Simulation summary

AlZn3Ag12 (space group P4/mmm, #123)
functional: r2SCAN meta-GGA
enthalpy of formation: -0.01 eV/atom

calcium hydride bromide (space group Cmcm, #63)
functional: HSE06 hybrid DFT
computed direct gap E_g^dir: 5.40 eV
computed E_g^SOC: 5.38 eV